6L WS2 stack with AbA BcB AbA CaC AbA BcB stacking, sites labeled bottom to top, uppercase for anions and lowercase for cations
functional: optB86b-vdW
remark: not checked against measurements
interlayer spacing between layers 1 and 2 from the bottom (nearest atomic planes): 3.067 Å
interlayer spacing between layers 2 and 3 from the bottom (nearest atomic planes): 3.065 Å
interlayer spacing between layers 3 and 4 from the bottom (nearest atomic planes): 3.065 Å
interlayer spacing between layers 4 and 5 from the bottom (nearest atomic planes): 3.066 Å
interlayer spacing between layers 5 and 6 from the bottom (nearest atomic planes): 3.067 Å

6-layer stack of BN in Ab Bc Ca Bc Ab Bc stacking, sites labeled bottom to top, uppercase for anions and lowercase for cations
functional: r²SCAN+rVV10
interlayer spacing between layers 1 and 2 from the bottom (nearest atomic planes): 3.277 Å
interlayer spacing between layers 2 and 3 from the bottom (nearest atomic planes): 3.263 Å
interlayer spacing between layers 3 and 4 from the bottom (nearest atomic planes): 3.260 Å
interlayer spacing between layers 4 and 5 from the bottom (nearest atomic planes): 3.261 Å
interlayer spacing between layers 5 and 6 from the bottom (nearest atomic planes): 3.275 Å

6L WSe2 stacked AbA CaC AbA CaC AbA BcB, sites labeled bottom to top, uppercase for anions and lowercase for cations
functional: optB86b-vdW
remark: not checked against measurements; sensitive to the choice of valence shells
interlayer spacing between layers 1 and 2 from the bottom (nearest atomic planes): 3.196 Å
interlayer spacing between layers 2 and 3 from the bottom (nearest atomic planes): 3.195 Å
interlayer spacing between layers 3 and 4 from the bottom (nearest atomic planes): 3.195 Å
interlayer spacing between layers 4 and 5 from the bottom (nearest atomic planes): 3.195 Å
interlayer spacing between layers 5 and 6 from the bottom (nearest atomic planes): 3.195 Å

GaSe multilayer of 4 layers with stacking sequence AbbA, BccB, CbbC, BccB, sites labeled bottom to top, uppercase for anions and lowercase for cations
functional: rev-vdW-DF2
remark: not checked against measurements; sensitive to the choice of valence shells
interlayer spacing between layers 1 and 2 from the bottom (nearest atomic planes): 3.213 Å
interlayer spacing between layers 2 and 3 from the bottom (nearest atomic planes): 3.251 Å
interlayer spacing between layers 3 and 4 from the bottom (nearest atomic planes): 3.259 Å

6-layer MoS2 in AbA BcB CaC BcB CaC AbA stacking, sites labeled bottom to top, uppercase for anions and lowercase for cations
functional: optB86b-vdW
remark: not checked against measurements
interlayer spacing between layers 1 and 2 from the bottom (nearest atomic planes): 3.037 Å
interlayer spacing between layers 2 and 3 from the bottom (nearest atomic planes): 3.035 Å
interlayer spacing between layers 3 and 4 from the bottom (nearest atomic planes): 3.036 Å
interlayer spacing between layers 4 and 5 from the bottom (nearest atomic planes): 3.036 Å
interlayer spacing between layers 5 and 6 from the bottom (nearest atomic planes): 3.037 Å

a 4-layer stack of MoSi2N4 in AbBcBbA CaAbAaC AbBcBbA BcCaCcB stacking, sites lettered from the bottom, anions in capitals
functional: rev-vdW-DF2
remark: not checked against measurements
interlayer spacing between layers 1 and 2 from the bottom (nearest atomic planes): 2.992 Å
interlayer spacing between layers 2 and 3 from the bottom (nearest atomic planes): 2.990 Å
interlayer spacing between layers 3 and 4 from the bottom (nearest atomic planes): 2.993 Å